Calculated properties

When the (11-20) face of rhombohedral YInAl₂N₄ (space group R3m, No. 160) (d_slab = 7.8 Å) is calculated with GGA-PBEsol, the surface energy per unit area is 1.8 J/m².
When the (11-20) face of rhombohedral InAlNSb (space group R3m, No. 160) (d_slab = 5.8 Å) is calculated with DFT-LDA, the surface energy per unit area is 0.6 J/m².
We ran r²SCAN on the (1 1 0) face of cubic AlSb (aluminum antimonide) (space group F-43m, No. 216) (d_slab = 15.4 Å) (remark: doubtful: it includes the strain energy of another functional's geometry) and found that its surface energy per unit area is 0.7 J/m².
When the (1 1 1) face of L12 La₃In (space group Pm-3m, No. 221) (d_slab = 11.7 Å) is calculated with GGA-PBE, the surface energy per unit area is 0.7 J/m².
We ran GGA-PBE on the (11-20) surface of YScO3 (space group P3m1) (7.1 Å film) and found that its surface energy per unit area is 1.2 J/m².
We ran GGA-PBEsol on the (100) surface of Li2Sr2CTe (space group Pmn21) (6.2 Å film) and found that its surface energy per unit area is 0.3 J/m².
We ran GGA-PBEsol on the (1 1 0) face of orthorhombic Be₃ZnO₄ (space group Amm2, No. 38) (d_slab = 6.4 Å) and found that its surface energy per unit area is 1.3 J/m².
When the (1 1 0) face of orthorhombic Si₃C (space group Imm2, No. 44) (d_slab = 6.5 Å) is calculated with GGA-PBEsol, the surface energy per unit area is 1.6 J/m².